| formula | symmetry | case | method | result |
|---|---|---|---|---|
| rhombohedral ordered Ba<sub>0.25</sub>Ca<sub>0.75</sub>Ge<sub>2</sub> | No. 155 | - | PET-MAD-S 1.6 (machine-learned potential) | elastic stiffness constant C<sub>44</sub> 7.21 GPa; ν (Hill average) 0.405; speed of sound (longitudinal, polycrystalline) 3.746 km/s; polycrystalline transverse sound velocity 1.499 km/s; θ<sub>D</sub> from the mean sound velocity 173.3 K |
| SrH2PbO2BrCl | Cm | +3% uniaxial strain along [100] | DFT-r2SCAN | maximum first-shell Sr–neighbour separation r<sub>max</sub> 2.557 Å; mean transverse strain ε<sub>trans</sub> -0.703 % |